DFT results

With r²SCAN+rVV10, we obtain for the reaction Zr(NMe2)4 → Zr(NMe2)3* + NMe2* (dissociative adsorption) on bare monoclinic HfO2(-111) (1.31 nm² cell) (remark: other bonds change too) a ΔE_ZPE of the product state, referenced to the separated reactants of -0.02 eV.